Fe1 Ge1 Sc1 (P-62m), no spin by r2SCAN meta-GGA → volume 15.0 Å³ per atom
Ag1 B3 O5 (Pna21) by r2SCANh → volume 9.2 Å³ per atom